DFT-PBEsol predicts that LiAu2Sn in Fm-3m, no. 225 (remark: doubtful) has an average electron speed at the Fermi level of 10.18 10⁵ m/s.

HSE12 predicts that SrPd7 in Fm-3m, no. 225 has a min. optical phonon freq. at Γ (imag. as negative) of 82.06 cm^-1.

HSE06+BSE predicts that ferroelectric LiNbO3 has a binding energy E_bind of the lowest momentum-direct exciton of 0.700 eV, an E_opt (first bright exciton) of 4.573 eV and a refractive index at 589 nm including excitonic effects of 2.364. In the lab, it shows a refractive index of 2.21 (at 1550 nm).

DFT (r2SCAN) predicts that CrPdNi4 in F-43m, no. 216 (in the WPdNi4 lattice) has a density of states within about 0.2 eV of the Fermi energy of 1.731 states/eV per atom, a near-EF spin polarization of 0.95 % and a highest spin magnetic moment among all atomic sites of 3.347 μ_B.

DFT-PBEsol predicts that Zn2InN in R-3m has a bulk modulus K of 84 GPa.

r²SCAN+SOC gives BaAgZnGa2 in I-4m2, no. 119 a density of states within about 0.2 eV of the Fermi energy of 0.505 states/eV per atom.

DFT (r2SCAN) predicts that ordered Mg0.4Cd0.6Te in I-4m2, no. 119 (uniaxial strain ε = +1.6% along [100]) has an average volume per atom of 35 Å3/atom.

DFT-PBEsol predicts that Cd2ScPd2 in C2/m, no. 12 has a density of states within about 0.2 eV of the Fermi energy of 0.463 states/eV per atom.